formula, space group, theory, formation energy [eV per atom]
AlFe8, No. 139, PET-OMat-S (machine-learned potential), -0.09
Sr2SbI, No. 166, HSE, -1.53
ZnHgMg2S4, No. 160, vdW-DF-cx, -1.15
SnBa2Te3, No. 164, GGA-PBEsol, -1.22